First-principles data

## amorphous indium gallium zinc oxide with an atomic ratio of In:Ga:Zn = 1:4:1, Ga atom (bonded to 4 O; 2.78 Å from the defect) at interstitial H (charge -1; as H on metal; nearest metals In at 1.7 Å, Ga at 2.6 Å, In at 2.7 Å, Ga at 2.8 Å and Zn at 2.8 Å)
HSE06 on r²SCAN geometries results
remark: such values missed their lab check; a learned potential made the glass; usually not the lowest form at this charge
C_Q(⁷¹Ga): 22.1 MHz

## reaction Ru(EtCp)2* → Ru(cyclo[C(CHCH3)CHCHCHCH])(EtCp)* + H* on Ru(0001) precovered with 3.8 CO per nm², 1.59 nm² cell
harmonic transition-state theory on r²SCAN+rVV10//rev-vdW-DF2 results
remark: the same calculation in rev-vdW-DF2 missed its lab check on clean surfaces' barriers; may be too fast, as any rise to the separated fragments isn't counted
log10 k_fwd (s⁻¹) at 200 °C: 10.4
log10 k_fwd (s⁻¹) at 300 °C: 10.9
log10 k_fwd (s⁻¹) at 400 °C: 11.2

## Cu(P(CH3)3)Cp adsorbed on Al-terminated θ-CuAl2(001) precovered with 6.0 C2H5 per nm², 1.83 nm² cell
rev-vdW-DF2 results
remark: this method missed its lab check on clean surfaces; the search may have missed a lower arrangement of the layer
formation energy (against Cu(P(CH3)3)Cp(g)): -0.58 eV

## stepped Ta(110) surface with a single Al adatom at a close-packed step
RPBE results
ΔE(terrace → step foot): -0.783 eV

## indium zinc oxide (amorphous, 1 In per 5 Zn), O atom (bonded to 1 In and 3 Zn; 2.62 Å from the defect) (the higher in coupling of 2 such) at an O vacancy with one H 2.7 Å away (charge -1; as H on metal; the missing O was bonded to 4 Zn; the metals nearest to the vacant site are Zn at 1.6 Å, Zn at 1.7 Å, Zn at 1.7 Å, Zn at 2.8 Å and Zn at 3.1 Å)
LAK on r²SCAN geometries results
remark: such values missed their lab check; a learned potential made the glass; metals trap two of the electrons, and in HSE06 such forms are almost never as stable as charge +1
¹⁷O quadrupolar coupling constant C_Q: 3.93 MHz

## bare cubic TaN(100), distorted, surface Ta atom (bonded to 5 N, and to Cl of the adsorbate; 0.6 Å below the adsorbate-free surface's top heavy atom) beside the adsorbed product of the step MoO2Cl2 → MoO2Cl* + Cl*, coverage 0.65 per nm²
RPBE ΔSCF on r²SCAN+rVV10 geometries results
remark: its lab check passed, but had no case like this; the thin slab distorts; the surface is metastable, as it has a lower form; the program warned about the relaxation's electronic state; the slab is probably too thin, so it may be 0.4 eV off; the product may have lower forms
Ta 4f7/2 CLS relative to the substrate component: 0.09 eV

## Ge(110) surface covered with adsorbed chlorine, neutral Bi atom on Ge's site, 1.36 nm² cell
HSE06-D3(BJ)//r²SCAN+rVV10 results
remark: r2SCAN+rVV10 missed its lab check; includes the strain of a crowded layer
segregation energy from the sixth atomic layer to the top atomic layer, negative if favourable: -0.70 eV
segregation energy, 6th atomic layer → 2nd atomic layer (negative = favourable): -0.50 eV
segregation energy from the sixth atomic layer to the third atomic layer, negative if favourable: -0.09 eV
segregation energy from the sixth to the fourth atomic layer, negative if favourable: -0.08 eV
segregation energy from layer 6 to the outermost layer, with the receiving site's Cl lost to the gas phase as ½ Cl₂ (negative values favour segregation): -0.71 eV

## amorphous HfO2 with 6.7 F per nm², Cl atom (bonded to Ti, and to Hf of the surface) of intact adsorbed TiCl4, coverage 0.84 per nm²
r²SCAN ΔSCF on r²SCAN+rVV10 geometries results
remark: its lab check passed, but had no case like this; one small patch, and a learned potential made the glass; the surface is metastable, as it has a lower form; a bond of the surface opens
Cl 2p3/2 binding energy (referenced to the vacuum level of the adsorbate-free surface, calibrated to one measured line): 204.31 eV